DFT results

When a surface Al atom (bonded to 3 O, and to N of the adsorbate; 0.4 Å above the adsorbate-free surface's top heavy atom) beside intact adsorbed SiH2(NMe2)2 on clean α-Al2O3(0001) slab (0.73 nm⁻² coverage) is calculated with PBEsol ΔSCF on r2SCAN+rVV10 geometries (remark: its lab check passed, but had no case like this; partly dissociated, with a bond stretched by over 18%; a bond of the surface opens), the core-level Al 2p3/2 binding-energy shift (relative to the substrate's own line) is -0.21 eV.